First-principles data

(0001)-oriented Mo2ZrO8 surface in P-3m1, #164 | DFT (r2SCAN) | surface energy per unit area 0.1 J/m^2
akimotoite (MgSiO3) in R-3, #148 | r2SCAN+U, scaled to measurement | r²SCAN+U emission energy Eem of Mn²⁺ 1.77 eV
Cu2RhHf in F-43m, #216 | r2SCAN+rVV10 | V/N 14 Å3/atom
SnCu3P7 in P2_1/m, #11 | hybrid DFT (HSE06) | calculated band gap 1.1 eV
ZrNBr in R-3m, #166, scheme: MBD-FI, parts: layers | HSE06+MBD-FI (on r2SCAN+D4's structures) | interlayer binding energy (HSE06+MBD-FI) 14.5 meV Å⁻²
Zn3Ga2Ge3N8 in P-4 | DFT (r2SCAN) | B0 190 GPa
(021)-oriented Rh3Te2 surface in Cmcm, #63 | DFT (r2SCAN) | surface energy per unit area 0.9 J/m^2
(130)-oriented Pd3Ge2 surface in Cmcm, #63 | DFT (r2SCAN) | Ead of H using r²SCAN -0.17 eV
MgNa4Si2Se6 in C2, #5 | DFT (r2SCAN) | net magnetization 0.0 μB per atom
U2Ba3N6 in I4/mmm, #139 | DFT (r2SCAN) | ΔEf -1.2 eV/atom
Nb3K2F9 in C2/m, #12 | r2SCAN+rVV10, averaged at 300 K (remark: or more) | average effective mass of holes 50.00 m0
InBiBa2Se5 in Cmc2_1, #36 | a learned potential, on slabs that it relaxed and DFT didn't | Wulff-averaged surface energy from slabs optimized by a machine learning interatomic potential without DFT relaxation 0.62 J/m^2 | area fraction of the dominant facet family in the Wulff shape (MLIP-relaxed slabs, no DFT relaxation) 38 % | Wulff shape flatness (MLIP-relaxed slabs, no DFT relaxation) 1.04 | elongation of the Wulff polyhedron based on surface slabs relaxed by a machine-learned force field instead of DFT 1.12 | Wulff shape sphericity (MLIP-relaxed slabs, no DFT relaxation) 0.95